Compound & Symmetry & Functional & Result \\
\hline
ThGaBaN3 & #11 & r²SCAN+SOC & hole-band spin splitting 0.00 meV; k-linear spin-splitting coefficient of the valence band 0.00 eV Å; spin-splitting energy ΔE (CB) 0.00 meV; conduction-band spin-splitting coefficient α 0.00 eV Å \\
GaTlSiO4 & #159 & r²SCAN+SOC & hole-band spin splitting 0.00 meV; spin-splitting energy ΔE (CB) 0.00 meV; conduction-band spin-splitting coefficient α 0.08 eV Å \\
PbLiNaSe2 & #12 & r²SCAN+SOC & hole-band spin splitting 0.00 meV; k-linear spin-splitting coefficient of the valence band 0.00 eV Å; spin-splitting energy ΔE (CB) 0.00 meV; conduction-band spin-splitting coefficient α 0.00 eV Å \\
tetragonal LaOF & #129 & r²SCAN+SOC & hole-band spin splitting 0.00 meV; k-linear spin-splitting coefficient of the valence band 0.00 eV Å; spin-splitting energy ΔE (CB) 0.00 meV; conduction-band spin-splitting coefficient α 0.00 eV Å \\
InAcLaN3 & #11 & r²SCAN+SOC & hole-band spin splitting 0.00 meV; k-linear spin-splitting coefficient of the valence band 0.00 eV Å; spin-splitting energy ΔE (CB) 0.00 meV; conduction-band spin-splitting coefficient α 0.00 eV Å \\
TaZn2N3 & #36 & r²SCAN+SOC & hole-band spin splitting 24 meV; spin-splitting energy ΔE (CB) 2 meV; conduction-band spin-splitting coefficient α 0.09 eV Å \\
SnMg2O4 & #91 & r²SCAN+SOC & hole-band spin splitting 0.00 meV; spin-splitting energy ΔE (CB) 0.00 meV \\
HgMg3O4 & #65 & r²SCAN+SOC & hole-band spin splitting 0.00 meV; k-linear spin-splitting coefficient of the valence band 0.00 eV Å; spin-splitting energy ΔE (CB) 0.00 meV; conduction-band spin-splitting coefficient α 0.00 eV Å \\
C12H2AgBr2N4 & #2 & r²SCAN+SOC & hole-band spin splitting 0.00 meV; k-linear spin-splitting coefficient of the valence band 0.00 eV Å; spin-splitting energy ΔE (CB) 0.00 meV; conduction-band spin-splitting coefficient α 0.00 eV Å \\
Al2HgTeSe3 & #1 & r²SCAN+SOC & hole-band spin splitting 4 meV; k-linear spin-splitting coefficient of the valence band 0.21 eV Å; spin-splitting energy ΔE (CB) 5 meV; conduction-band spin-splitting coefficient α 0.28 eV Å \\
Ag2PHSe4 & P1 & r²SCAN+SOC & hole-band spin splitting 34 meV; k-linear spin-splitting coefficient of the valence band 0.22 eV Å; spin-splitting energy ΔE (CB) 0.00 meV; conduction-band spin-splitting coefficient α 0.15 eV Å \\
Na2HgGeS4 & I-4 & r²SCAN+SOC & hole-band spin splitting 0.00 meV; spin-splitting energy ΔE (CB) 0.00 meV \\
cotunnite-type SrH2 & #62 & r²SCAN+SOC & hole-band spin splitting 0.00 meV; k-linear spin-splitting coefficient of the valence band 0.00 eV Å; spin-splitting energy ΔE (CB) 0.00 meV; conduction-band spin-splitting coefficient α 0.00 eV Å \\
CuBaRbCl4 & #11 & r²SCAN+SOC & hole-band spin splitting 0.00 meV; k-linear spin-splitting coefficient of the valence band 0.00 eV Å; spin-splitting energy ΔE (CB) 0.00 meV; conduction-band spin-splitting coefficient α 0.00 eV Å \\
La2Te2S & Ibam & r²SCAN+SOC & hole-band spin splitting 0.00 meV; k-linear spin-splitting coefficient of the valence band 0.00 eV Å; spin-splitting energy ΔE (CB) 0.00 meV; conduction-band spin-splitting coefficient α 0.00 eV Å \\
12R-PbI2 & - & r²SCAN+SOC & hole-band spin splitting 0.00 meV; k-linear spin-splitting coefficient of the valence band 0.00 eV Å; spin-splitting energy ΔE (CB) 0.00 meV; conduction-band spin-splitting coefficient α 0.00 eV Å \\
TiNaF5 & #15 & r²SCAN+SOC & hole-band spin splitting 0.00 meV; k-linear spin-splitting coefficient of the valence band 0.00 eV Å; spin-splitting energy ΔE (CB) 0.00 meV; conduction-band spin-splitting coefficient α 0.00 eV Å \\
SnK8Sb4 & #227 & r²SCAN+SOC & hole-band spin splitting 0.00 meV; k-linear spin-splitting coefficient of the valence band 0.00 eV Å; spin-splitting energy ΔE (CB) 0.00 meV; conduction-band spin-splitting coefficient α 0.00 eV Å \\
Au2SrSiSe4 & #23 & r²SCAN+SOC & hole-band spin splitting 22 meV; k-linear spin-splitting coefficient of the valence band 0.29 eV Å; spin-splitting energy ΔE (CB) 0.00 meV; conduction-band spin-splitting coefficient α 0.20 eV Å \\
Ce4HfO10 & R-3m & r²SCAN+SOC & hole-band spin splitting 0.00 meV; k-linear spin-splitting coefficient of the valence band 0.00 eV Å; spin-splitting energy ΔE (CB) 0.00 meV; conduction-band spin-splitting coefficient α 0.00 eV Å \\
InK4Cl5 & #12 & r²SCAN+SOC & hole-band spin splitting 0.00 meV; k-linear spin-splitting coefficient of the valence band 0.00 eV Å; spin-splitting energy ΔE (CB) 0.00 meV; conduction-band spin-splitting coefficient α 0.00 eV Å \\
C15H14F2N2Si & #2 & r²SCAN+SOC & hole-band spin splitting 0.00 meV; k-linear spin-splitting coefficient of the valence band 0.00 eV Å; spin-splitting energy ΔE (CB) 0.00 meV; conduction-band spin-splitting coefficient α 0.00 eV Å \\
In2ZnS4 & #10 & r²SCAN+SOC & hole-band spin splitting 0.00 meV; k-linear spin-splitting coefficient of the valence band 0.00 eV Å; spin-splitting energy ΔE (CB) 0.00 meV; conduction-band spin-splitting coefficient α 0.00 eV Å \\
CaTa2O21P6 & #12 & r²SCAN+SOC & hole-band spin splitting 0.00 meV; k-linear spin-splitting coefficient of the valence band 0.00 eV Å; spin-splitting energy ΔE (CB) 0.00 meV; conduction-band spin-splitting coefficient α 0.00 eV Å \\